Calculations on an ordered monolayer of the alcohol C18H38O (R-OH → RO* + ½ H2, R = octadecyl) on bare Mo(110) surface (Γ = 4.09 molecules nm⁻², 2/cell) with r2SCAN+rVV10 on rev-vdW-DF2 geometries (remark: this kind of calculation missed its lab check; such changes were mostly too negative) yield a change in work function on coating of -2.06 eV.
With BEEF-vdW on rev-vdW-DF2 geometries, we obtain for an ordered monolayer of the thiol C6H6S (R-SH → RS* + H*, R = phenyl, H* on a surface anion) on bare (-111)-oriented monoclinic HfO2 surface (Γ = 4.58 molecules nm⁻², 2/cell) (remark: this kind of calculation missed its lab check; such changes were mostly too negative; protons moved, so the layer isn't quite the equation's product) a change in work function on coating (the step in the vacuum level, with no band bending) of -1.06 eV.